First-principles data

HfSn$_{3}$O$_{8}$ (No. 47), Fe$_{Sn}$ (site 2 of 3), substitution level 1/6 by DFT-PBEsol (remark: doubtful: the moment doesn't fit the electron count, so bands are partly filled on this k-mesh) → net spin moment of the cell 2.666 μB, largest spin moment on one atom 2.263 μB
vacancy-ordered double perovskite Rb2WCl6 (Fm-3m) by DFT (LDA) → density of states within about 0.4 eV of the Fermi level 0.738 states/eV per atom
HfMoC (No. 156), (11$\bar{2}$0) surface plane, slab thickness = 7.8 Å by DFT-PBEsol (remark: doubtful: it includes the strain energy of another functional's geometry) → surface energy 2.97 J/m2
tetragonal Zn$_{2}$TiO$_{4}$, H$_{i}^{×}$, 28-atom simulation cell by DFT (r2SCAN) → calculated widest gap near the Fermi level 2.423 eV, calculated gap between filled and empty levels 0.324 eV [measured: undoped Zn2TiO4 (cubic inverse spinel, Fd-3m): optical gap = 3.44 eV (direct Tauc plot, phase assigned within multiphase powder, diffuse reflectance Tauc plot)]
delta′-NbN (No. 194), (10$\bar{1}$0) surface plane, slab thickness = 10.3 Å by DFT-PBEsol → work function 3.15 eV [measured: NbN (phase not stated): work function = 3.92 eV]
WMo$_{3}$Se$_{8}$ (No. 25), V$_{Se}^{×}$ (site 1 of 4), 24-atom simulation cell by PBE+D3(BJ) → calculated widest gap near the Fermi level 0.229 eV, calculated gap between filled and empty levels 0.229 eV
InP, (110) surface plane, slab thickness = 8.4 Å by PBE+D3 → calculated smallest direct gap 1.204 eV [measured: bulk InP (F-43m): band gap = 1.34 eV (298 K)]
YScAlN$_{3}$ (No. 156), (11$\bar{2}$0) surface plane, slab thickness = 7.9 Å by DFT-PBE → electron affinity 2.40 eV
MgCdAl$_{4}$O$_{8}$ (No. 216), Li$_{i}^{×}$, 28-site supercell, all Δμ = 0 relative to the elemental phases by DFT-PBEsol (remark: doubtful: it includes the strain energy of another functional's geometry) → formation energy 2.59 eV
Ga$_{7}$Te$_{10}$ (No. 155), V$_{Te}^{×}$ (site 2 of 5), Te-rich limit, 34-atom supercell by DFT-PBEsol → formation energy 0.99 eV
InCl (No. 63) by rSCAN (remark: doubtful: it includes the strain energy of another functional's geometry) → formation energy -0.96 eV/atom [measured: InCl (cubic, P213): formation enthalpy = -186.2 kJ/mol, or -0.9649 eV/atom (298 K)]
InGa$_{3}$As$_{2}$Sb$_{2}$ (No. 6), V$_{As}^{×}$ (next to 3 Ga and 1 In), 32-site supercell, all Δμ = 0 relative to the elemental phases by DFT-PBE → formation energy 1.69 eV
beta-Ga$_{2}$O$_{3}$ (No. 12), (100) surface plane, slab thickness = 17.9 Å by DFT-PBEsol → ionization potential 7.08 eV
1T-PtSe$_{2}$, Cl$_{Se}$, substitution level 1/18 by PBE+D3(BJ) → lattice constant a 3.766 Å, lattice constant c 4.864 Å, mean distance from the doped site to its 3 nearest neighbours 2.593 Å, change in volume per atom 0.534 %
B2 TiZn (Pm-3m), (110) surface, 4.4 Å film by DFT-PBE → work function 4.30 eV
antifluorite Li$_{2}$Se, (111) surface plane, slab thickness = 10.3 Å by hybrid DFT (HSE06) → ionization potential 5.21 eV
Li2TiF6 (P42/mnm), Fe substituting for Ti, 1 in 4 by hybrid DFT (HSE06) → calculated gap between filled and empty levels 2.158 eV, net spin moment of the cell 4 μB, largest spin moment on one atom 3.288 μB
NiAl4 (C2/m) by DFT-PBEsol → lattice constant a 8.639 Å, lattice constant b 3.841 Å, lattice constant c 6.109 Å
TiVWN3 (Amm2) by PET-MAD-S 1.6 (machine-learned potential) → shear modulus (Hill average) 234.4 GPa, Young's modulus (Hill average) 560.2 GPa
4H-SnS$_{2}$, ultrathin sheet, N = 2 layers by PBEsol+D3(BJ) → cleavage energy 0.62 J/m2
Fe$_{2}$W$_{2}$Ni (No. 65) by PET-OMat-S (machine-learned potential) → shear modulus (Hill average) 88.45 GPa, Young's modulus (Hill average) 235.2 GPa, highest zone-centre vibration of the computed cell 255.2 cm⁻¹, Poisson's ratio (Hill average) 0.330, longitudinal speed of sound in a polycrystal 4.984 km/s, transverse speed of sound in a polycrystal 2.513 km/s
ReTe$_{2}$ (No. 205) by DFT-PBEsol (remark: doubtful) → density of states within about 0.4 eV of the Fermi level 1.024 states/eV per atom
Cs$_{3}$RbGa$_{4}$S$_{8}$ (No. 5) by PBE+D3 → volume 31.4 Å³/atom
CdZnS$_{2}$ (No. 160), (11$\bar{2}$0) surface plane, slab thickness = 11.8 Å by PET-MAD-S 1.6+D3(BJ) (machine-learned potential) → surface energy 0.56 J/m2